First-principles data

Within LDA (VWN), orthorhombic titanium cobalt silicide TiCoSi (space group Pnma, orthorhombic) ([100] axis strained by +2%, remaining dimensions unchanged) is found to have a density of states within about 0.4 eV of the Fermi level of 0.772 states/eV per atom.
TaCrW (space group P-4m2) was studied in PBEsol, where its density of states within about 0.4 eV of the Fermi level equals 0.950 states/eV per atom.
monoclinic SnGeSi7C3 (space group Cm, monoclinic) was studied in PBEsol, where its density of states within about 0.4 eV of the Fermi level equals 0.200 states/eV per atom.
Within rVV10, NbW3Se5Te3 (space group P3m1) (-3% uniaxial strain along [0001]) is found to have a density of states within about 0.4 eV of the Fermi level of 0.271 states/eV per atom, an energy relative to the unstrained cell of 4.144 meV/atom and a uniaxial stress, positive in tension of -2.041 GPa.
Within PBEsol, rhombohedral iron bismuth oxide FeBi6O12 (space group R-3, rhombohedral) is found to have a density of states within about 0.4 eV of the Fermi level of 0.454 states/eV per atom, a spin polarisation near the Fermi level of 19.63 % and a largest spin moment on one atom of 2.139 μB.
parkerite-type Pd3Bi2Se2 (ε_[001] = -0.75%, uniaxial) was studied in PBEsol, where its density of states within about 0.4 eV of the Fermi level equals 0.340 states/eV per atom, its energy relative to the unstrained cell equals 0.196 meV/atom and its uniaxial stress, positive in tension equals -0.343 GPa.
Within PBEsol, tetragonal intermetallic TiFe2In (space group P4/mmm, tetragonal) (↑↑↓↓ spin order) is found to have a density of states within about 0.4 eV of the Fermi level of 1.110 states/eV per atom, a largest spin moment on one atom of 0.511 μB and an energy relative to the parallel start of 7.766 meV per Fe atom.
Within LDA, monoclinic Hf5TiC2N4 (space group C2/m, monoclinic) is found to have a density of states within about 0.4 eV of the Fermi level of 0.286 states/eV per atom.
trigonal TaWS2Te2 (space group P3m1, trigonal) was studied in r²SCAN+rVV10 (remark: doubtful: the average over energy may be far from the value at the Fermi level itself, and can even change the other way), where its density of states within about 0.4 eV of the Fermi level equals 0.473 states/eV per atom.
LaFe4Al8 (space group I4/mmm) (at 5 GPa) was studied in PBEsol, where its density of states within about 0.4 eV of the Fermi level equals 0.619 states/eV per atom, its spin polarisation near the Fermi level equals -26.24 %, its shear modulus (Hill average) equals 96.51 GPa, its Young's modulus (Hill average) equals 237.1 GPa, its elastic constant C11 equals 310.8 GPa and its elastic constant C12 equals 55.02 GPa.
trigonal Ge4Si5C3 (space group P3m1, trigonal) ((0001) biaxial strain, ε_∥ = +1.6%, ε_⊥ = 0) was studied in PBEsol, where its density of states within about 0.4 eV of the Fermi level equals 0.143 states/eV per atom, its energy relative to the unstrained cell equals 4.916 meV/atom and its mean in-plane stress, positive in tension equals 3.298 GPa.
orthorhombic HfNb6C2N5 (space group Imm2, orthorhombic) (pressure: 12 GPa) was studied in HSE06, where its density of states within about 0.4 eV of the Fermi level equals 0.328 states/eV per atom.
monoclinic zirconium titanium boride ZrTiB2 (space group P21/c, monoclinic) was studied in OFR2, where its density of states within about 0.4 eV of the Fermi level equals 0.581 states/eV per atom.
Within HISS, Co15AgSn4 (space group P4/mmm) is found to have a density of states within about 0.4 eV of the Fermi level of 0.247 states/eV per atom, a spin polarisation near the Fermi level of -8.93 % and a largest spin moment on one atom of 2.048 μB.
tetragonal intermetallic TaNb (space group I41/amd, tetragonal) was studied in r²SCAN+SOC, where its density of states within about 0.4 eV of the Fermi level equals 1.361 states/eV per atom.
rhombohedral Ca3Ni7SiGe (space group R3m, rhombohedral) was studied in HISS, where its density of states within about 0.4 eV of the Fermi level equals 0.334 states/eV per atom.
monoclinic molybdenum rhenium telluride MoReTe4 (space group P21/m, monoclinic) was studied in SCAN, where its density of states within about 0.4 eV of the Fermi level equals 0.408 states/eV per atom.
Within PBEsol, monoclinic intermetallic FeNiCo16 (space group C2/m, monoclinic) is found to have a density of states within about 0.4 eV of the Fermi level of 1.124 states/eV per atom, a spin polarisation near the Fermi level of -57.16 % and a largest spin moment on one atom of 2.544 μB.
rhombohedral nickel gallium fluoride NiGaF6 (space group R-3, rhombohedral) (ferromagnetic) was studied in LDA, where its density of states within about 0.4 eV of the Fermi level equals 0.414 states/eV per atom, its spin polarisation near the Fermi level equals 58.27 % and its largest spin moment on one atom equals 0.749 μB.
Within r²SCAN+rVV10+SOC, monoclinic La4FeCuCo2Ge8 (space group Cm, monoclinic) is found to have a density of states within about 0.4 eV of the Fermi level of 0.511 states/eV per atom.
Within BEEF-vdW, tetragonal intermetallic Sc2Cu9Ga (space group P4/mmm, tetragonal) is found to have a density of states within about 0.4 eV of the Fermi level of 0.583 states/eV per atom.
orthorhombic niobium ruthenium iridium oxide Nb2RuIrO8 (space group Imm2, orthorhombic) ((001) biaxial strain, ε_∥ = +1.5%, ε_⊥ = 0) was studied in PBEsol, where its density of states within about 0.4 eV of the Fermi level equals 0.315 states/eV per atom, its spin polarisation near the Fermi level equals -21.91 %, its largest spin moment on one atom equals 0.558 μB, its energy relative to the unstrained cell equals 8.344 meV/atom and its mean in-plane stress, positive in tension equals 8.260 GPa.
tetragonal intermetallic FePb4 (space group P4/mcc, tetragonal) (at the lattice parameters of FeSn4) was studied in HSE06, where its density of states within about 0.4 eV of the Fermi level equals 0.295 states/eV per atom, its spin polarisation near the Fermi level equals 1.91 % and its largest spin moment on one atom equals 2.888 μB.
Ag2PF8 (space group C2/m) was studied in r²SCAN+D3(BJ), where its density of states within about 0.4 eV of the Fermi level equals 0.230 states/eV per atom.
Within HSE12s+SOC, orthorhombic ruthenium palladium iridium silicide RuPd3Ir2Si3 (space group Amm2, orthorhombic) is found to have a density of states within about 0.4 eV of the Fermi level of 0.452 states/eV per atom.
tetragonal intermetallic Ag2PdAuSn2 (space group P4/nmm, tetragonal) was studied in HSEsol, where its density of states within about 0.4 eV of the Fermi level equals 0.275 states/eV per atom.
Within N12, tetragonal nickel silicide Ni2Si3 (space group P-4c2, tetragonal) is found to have a density of states within about 0.4 eV of the Fermi level of 0.393 states/eV per atom.
Ir2Ga5 (space group C2/c) (-3% uniaxial strain along [010], other dimensions held) was studied in r2SCAN, where its density of states within about 0.4 eV of the Fermi level equals 0.168 states/eV per atom, its energy relative to the unstrained cell equals 10.71 meV/atom and its uniaxial stress, positive in tension equals -7.237 GPa.
Within r2SCAN, InZr3C2 MAX phase is found to have a density of states within about 0.4 eV of the Fermi level of 0.258 states/eV per atom.
Ti2PtAl3 (space group P63/mmc) (+2% biaxial strain in the (0001) plane) was studied in MS-B86bl, where its density of states within about 0.4 eV of the Fermi level equals 0.589 states/eV per atom, its spin polarisation near the Fermi level equals -16.60 % and its largest spin moment on one atom equals 0.928 μB.
Within rVV10, triclinic C8H8O2Te2 (space group P-1, triclinic) ((001) biaxial strain, ε = -0.5%) is found to have a density of states within about 0.4 eV of the Fermi level of 0.101 states/eV per atom, an energy relative to the unstrained cell of 0.070 meV/atom and a mean in-plane stress, positive in tension of -0.158 GPa.
orthorhombic hafnium niobium oxide Hf3NbO8 (space group Cmmm, orthorhombic) was studied in r²SCAN+D3(BJ)-ATM (remark: doubtful: a missing or small moment may come from starting with too little spin, or none), where its density of states within about 0.4 eV of the Fermi level equals 0.410 states/eV per atom.